DFT results

1. Ti4MoSi3 in Cmmm, #65: LAK mean density of states in a window of roughly ±0.2 eV centred on EF 0.797 states/eV per atom
2. L12 YPd3 in Pm-3m, #221: r2SCAN mean density of states in a window of roughly ±0.2 eV centred on EF 0.424 states/eV per atom, average Fermi velocity 5.036 10⁵ m/s
3. Sc3RuIr2Ga3 in P-62m, #189, on the lattice of Sc3RuCo2Ga3: PBEsol (remark: doubtful) mean density of states in a window of roughly ±0.2 eV centred on EF 0.756 states/eV per atom
4. Ca2Pt2Al in Immm, #71: HSE06 mean density of states in a window of roughly ±0.2 eV centred on EF 0.296 states/eV per atom